Computed values

| formula | symmetry | functional | result |
|---|---|---|---|
| Na2PbBr4 | Cmmm | r2SCAN+rVV10 | second-order elastic constant C44 8.5 GPa; second-order elastic constant C55 11.6 GPa; second-order elastic constant C66 7.1 GPa |
| orthorhombic CH₄CsN₃ | Pnma | r2SCAN+rVV10 | second-order elastic constant C44 9.8 GPa; second-order elastic constant C55 10.2 GPa; second-order elastic constant C66 10.8 GPa |
| MnTi2Se4 | C2/m | r2SCAN meta-GGA | second-order elastic constant C11 107 GPa; second-order elastic constant C12 30.9 GPa; second-order elastic constant C13 34.8 GPa; second-order elastic constant C22 131 GPa; second-order elastic constant C23 37.5 GPa; second-order elastic constant C33 117 GPa |
| tetragonal Cr1 Mo1 O4 | I4₁md | r2SCAN+U | second-order elastic constant C11 457 GPa; second-order elastic constant C12 46.9 GPa; second-order elastic constant C13 159 GPa; second-order elastic constant C33 400 GPa; second-order elastic constant C44 126 GPa; second-order elastic constant C66 52.4 GPa |
| monoclinic H1 O7 Rb1 S2 | P2₁/c | r2SCAN meta-GGA | second-order elastic constant C11 23.3 GPa; second-order elastic constant C12 9.2 GPa; second-order elastic constant C13 10.2 GPa; second-order elastic constant C22 23.3 GPa; second-order elastic constant C23 10.6 GPa; second-order elastic constant C33 19.7 GPa |
| rhombohedral Ag1 Pt2 Sr4 | R-3m | r2SCAN meta-GGA | second-order elastic constant C11 59.3 GPa; second-order elastic constant C12 30.1 GPa; second-order elastic constant C13 31.6 GPa; second-order elastic constant C33 55.8 GPa; second-order elastic constant C44 21.5 GPa; second-order elastic constant C14 5.4 GPa |
| monoclinic Au1 Bi3 S5 | C2/m | r2SCAN+rVV10 | second-order elastic constant C44 5.4 GPa; second-order elastic constant C55 17.2 GPa; second-order elastic constant C66 29.2 GPa; second-order elastic constant C15 3.7 GPa; second-order elastic constant C25 4.0 GPa; second-order elastic constant C35 11.3 GPa |
| trigonal Al2 Ca1 O8 Si2 | P-3c1 | r2SCAN meta-GGA | second-order elastic constant C11 197 GPa; second-order elastic constant C12 84.9 GPa; second-order elastic constant C13 56.1 GPa; second-order elastic constant C33 168 GPa; second-order elastic constant C44 38.5 GPa; second-order elastic constant C14 3.4 GPa |
| Ta2Al4C5 | R-3m | r2SCAN meta-GGA | second-order elastic constant C11 448 GPa; second-order elastic constant C12 149 GPa; second-order elastic constant C13 97.1 GPa; second-order elastic constant C33 426 GPa; second-order elastic constant C44 146 GPa; second-order elastic constant C14 0.2 GPa |
| Ti2Co2Ir2ZnIn | P-4m2 | r2SCAN meta-GGA | second-order elastic constant C11 318 GPa; second-order elastic constant C12 88.3 GPa; second-order elastic constant C13 166 GPa; second-order elastic constant C33 246 GPa; second-order elastic constant C44 107 GPa; second-order elastic constant C66 41.4 GPa |
| hexagonal Ge1 N2 S1 Zr4 | P-6m2 | r2SCAN meta-GGA | second-order elastic constant C11 240 GPa; second-order elastic constant C12 132 GPa; second-order elastic constant C13 135 GPa; second-order elastic constant C33 278 GPa; second-order elastic constant C44 126 GPa |
| monoclinic C₁₄H₁₈ | P2₁/c | r2SCAN+rVV10 | second-order elastic constant C11 19.1 GPa; second-order elastic constant C12 9.9 GPa; second-order elastic constant C13 7.7 GPa; second-order elastic constant C22 17.2 GPa; second-order elastic constant C23 7.1 GPa; second-order elastic constant C33 18.9 GPa |
| Sc5TiZn4 | P4/mmm | r2SCAN meta-GGA | second-order elastic constant C11 119 GPa; second-order elastic constant C12 54.1 GPa; second-order elastic constant C13 65.7 GPa; second-order elastic constant C33 106 GPa; second-order elastic constant C44 74.1 GPa; second-order elastic constant C66 62.0 GPa |
| Au2O(SeO3)2 | Pba2 | r2SCAN+rVV10 | second-order elastic constant C11 73.7 GPa; second-order elastic constant C12 47.2 GPa; second-order elastic constant C13 16.0 GPa; second-order elastic constant C22 134 GPa; second-order elastic constant C23 34.6 GPa; second-order elastic constant C33 48.1 GPa |
| orthorhombic Cr2 O5 Ti1 | Cmcm | r2SCAN+U | second-order elastic constant C11 410 GPa; second-order elastic constant C12 113 GPa; second-order elastic constant C13 118 GPa; second-order elastic constant C22 294 GPa; second-order elastic constant C23 104 GPa; second-order elastic constant C33 364 GPa |
| monoclinic Ca3 Fe2 O8 Ti1 | P2₁ | r2SCAN+U | second-order elastic constant C44 75.8 GPa; second-order elastic constant C55 77.5 GPa; second-order elastic constant C66 61.6 GPa; second-order elastic constant C15 0.3 GPa; second-order elastic constant C25 -2.5 GPa; second-order elastic constant C35 -0.6 GPa |